At the r²SCAN level, Se at the Σ5 (210)[001] symmetric tilt grain boundary in bcc Mo (most stable site, one solute atom per 0.89 nm²) shows a nearest Mo neighbor distance of the Se solute of 2.54 Å, an atoms-in-molecules (AIM) charge of the Se solute atom of -1.00 e and a Voronoi volume of the Se solute of 14.9 Å^3.